According to r2SCAN, Hg1 Mg1 Se4 Zn2 (P3m1, #156) has a calculated bandgap of 0.84 eV.

According to HSE06, alpha-gallium(III) nitride has a calculated bandgap of 3.24 eV. When it is measured, the band gap is 3.39 eV (2H, 300 K).

According to HISS+SOC, BaAuSi3 (I4mm) has a calculated bandgap of 0.00 eV.

According to TPSSh, thallium indium disulfide (TlInS2) (R3m, #160) has a calculated bandgap of 1.37 eV. In experiments on TlInS2 (C2/c), the band gap is 2.2 eV (indirect).

At the DD-PBE0+SOC level, Ba2 Bi2 O5 (P21/c, #14) shows a calculated bandgap of 3.26 eV.

According to r2SCAN, Al1 Ba1 Ga1 Se4 (P4/nbm, #125) has a calculated bandgap of 2.39 eV.

At the SCAN level, Ag1 Br1 H1 I1 (Pm, #6) shows a calculated bandgap of 0.87 eV.

At the HSE06 level, cubic cadmium telluride shows a calculated bandgap of 1.52 eV. When it is measured, the band gap is 1.44 eV (β, 300 K).